Simulation summary

At the hybrid DFT (HSE06) level, Ba on Hf's site next to F on O's site in monoclinic HfO2 [P21/c] (charge 0, spin 1/2, on the O site with 3 Hf at a mean 2.08 Å, about C1 symmetry) (remark: this charge is never the stable one) shows a net unpaired spin on all barium atoms combined of 0.02 electrons, a net unpaired spin on all fluorine atoms combined of 0.00 electrons, a net unpaired spin on all hafnium atoms combined of -0.03 electrons and a net unpaired spin on all oxygen atoms combined of 1.01 electrons.